{"formula": "stibnite (antimony trisulfide)", "case": "Sb-site Re, 4c Wyckoff site, 6 S neighbors, mean distance 2.84 Å", "xc": "HSE06", "remark": "this charge state isn't settled", "minimum Re–S interatomic distance in charge state +5 [angstrom]": 2.14, "Re displacement from the ideal lattice site, charge state +5 [angstrom]": 0.37, "minimum Re–S interatomic distance in charge state +3 [angstrom]": 2.38, "Re displacement from the ideal lattice site, charge state +3 [angstrom]": 0.33, "minimum Re–S interatomic distance in charge state +1 [angstrom]": 2.25, "Re displacement from the ideal lattice site, charge state +1 [angstrom]": 0.47}